Formula; Symmetry; Method; Heat of formation [eV per atom]; expt.
hexagonal Mg2 O8 Sn3; P63mc; r²SCAN; -2.1; -
MgHfAs2; I41/amd; r²SCAN; -0.9; -
tetragonal Br2 Cl14 Cs1 Mg5 Rb5; I4mm; r²SCAN+rVV10; -2.3; -
monoclinic C1 Mo1 W1; P21/c; r²SCAN; -0.1; -
cubic Cd3 Mg1 Te4; P-43m; r²SCAN+rVV10; -0.6; -
NbP; I41md; r²SCAN; -1.1; -
monoclinic O32 Pd1 Sn8 Sr15; Pm; r²SCAN; -2.5; -
rhombohedral Rb1 Te2 Y1; R-3m; r²SCAN+rVV10; -1.7; -
NaRuO4; I41/a; r²SCAN; -1.2; -
tetragonal Hg3 In2 Pb1 Te8; P-4; r²SCAN+rVV10; -0.2; -
monoclinic Na1 O12 Ta1 W3; C2/c; HSE06; -2.3; -
Sr2Pd5Pt2CuSi8; C2; r²SCAN; -0.6; -
tetragonal Cu4 Pd1 Sb1 Zn1; P4/nmm; r²SCAN; -0.1; -
beta-HfB2O5; -; PBE0; -2.9; -
K3Sr16Sm5SbAsS22; Cm; r²SCAN+rVV10; -2.3; -
rhombohedral C2 Te1 Zr3; R-3m; r²SCAN; -1.0; -
trigonal Al1 O6 Sb1 Se1; P3; r²SCAN+D4; -1.6; -
rhombohedral Ba1 Pt4 Sb6; R-3; r²SCAN+rVV10; -0.7; -
MgNb2O4; Pm; r²SCAN; -2.7; -
orthorhombic O8 Te1 Zr3; Pca21; r²SCAN; -3.0; -
tetragonal Au7 Cu23 Tl2; I4/mmm; r²SCAN; 0.0; -
rhombohedral Co1 Cu1 Pt2; R-3m; r²SCAN; -0.1; -
orthorhombic Ca1 Ge2 O12 Sn1 Ti4; Pmmn; r²SCAN; -2.7; -
zeta-vanadia; -; HSE06; -2.3; V2O5 (Pmmn): formation enthalpy = -373 kcal/mol (298 K)